Simulation summary

Q: What does r2SCAN meta-GGA give for Cr3Ir2NiZr6 in Cmmm?
A: The ΔH_f is -0.31 eV atom⁻¹.

Q: What does DFT (PBEsol) give for Ga5RuY in P4/mmm?
A: The ΔH_f is -0.51 eV atom⁻¹.

Task: estimate the AM05 result for MgPbSn4Se3S3 in P2/m (remark: doubtful: it includes the strain energy of another functional's geometry).
Answer: ΔH_f -0.52 eV atom⁻¹

Q: What does DFT-LDA give for Mg5S3SeTe in Imm2?
A: The ΔH_f is -1.30 eV atom⁻¹.

Task: estimate the optB86b-vdW result for AlGa3N3Sb in P3m1.
Answer: ΔH_f -0.39 eV atom⁻¹

Q: What does HSE06 hybrid DFT give for Ti3Cu in Immm (remark: doubtful: it relaxed to a cell whose proportions differ from the given one's by over 8%)?
A: The ΔH_f is 0.10 eV atom⁻¹.

Q: What does rev-vdW-DF2 give for HfK2Li2Te4 in C222?
A: The ΔH_f is -1.00 eV atom⁻¹.

Task: estimate the HSE06 hybrid DFT result for Ag2HgI4 (silver tetraiodomercurate) in I-42m.
Answer: ΔH_f -0.50 eV atom⁻¹

Task: estimate the r2SCAN meta-GGA result for Ca8N4Se in F-43m.
Answer: ΔH_f -1.07 eV atom⁻¹

Task: estimate the r2SCAN meta-GGA result for CaF4Sr in P4/mmm.
Answer: ΔH_f -4.25 eV atom⁻¹

Q: What does DFT (PBEsol) give for AsPO4 in Cmcm?
A: The ΔH_f is -1.78 eV atom⁻¹.

Q: What does HSE06 hybrid DFT give for As2Ca2GePd4Si in Amm2?
A: The ΔH_f is -0.89 eV atom⁻¹.

Q: What does r2SCAN meta-GGA give for Cd4S4SnTe in R3m?
A: The ΔH_f is -0.59 eV atom⁻¹.

Task: estimate the DFT-LDA result for C3Ge in Imm2 (remark: doubtful: it includes the strain energy of another functional's geometry).
Answer: ΔH_f 0.68 eV atom⁻¹

Q: What does PET-OMat-S (machine-learned potential) give for BaCu2Bi2 in P4/nmm?
A: The ΔH_f is -0.31 eV atom⁻¹.

Task: estimate the DFT-LDA result for CaMg3N6Sb2 in P1 (remark: doubtful: it includes the strain energy of another functional's geometry).
Answer: ΔH_f -0.81 eV atom⁻¹